Calculated properties

At the r2SCAN+rVV10 level, the etch step (*O)3SiF + HF(g) + MeOH(g) → (*O)2SiF2 + *OH + CH3OH(g) (HF breaking the Si-O back bond, with MeOH as the proton's relay) on amorphous SiO2 with 4.1 OH per nm² (at the Si that starts bonded to F at 1.58, O at 1.60, O at 1.61 and O at 1.63 Å, whose 1.63 Å bond breaks, 1.45 nm² cell) (remark: one patch of a glass that a learned potential made; one site of one small amorphous model; the reference surface relaxed to a lower form; the surface is metastable, as it has a lower form) shows a ZPE(TS) − ZPE(adsorbed reactant) of 0.01 eV, a zero-point energy difference, transition state minus isolated reactants of 0.13 eV, a zero-point energy correction to the co-adsorption energy of the two reactant molecules of 0.13 eV and a ZPE contribution to the overall reaction energy (reactants and products both separated) of 0.09 eV.

At the r2SCAN+rVV10 level, the reaction N-SiI3* + NH3 → N-SiI2(NH2)* + HI (co-reactant's ligand exchange; following N-H* + SiI4 → N-SiI3* + HI; the grafted Si is bonded to one NH of the surface) on (0001)-oriented beta-Si3N4 with surface concentrations of 6.0 NH2/nm2 and 6.0 NH/nm2 (1.50 nm² supercell) shows a ΔE_ZPE for the forward barrier from the adsorbed state of -0.07 eV, a zero-point correction to ETS − E(separated reactants) of 0.11 eV, a ΔE_ZPE for reactant adsorption before reaction of 0.18 eV and a zero-point contribution to the reaction energy, with reactants and products each at infinite separation of -0.08 eV.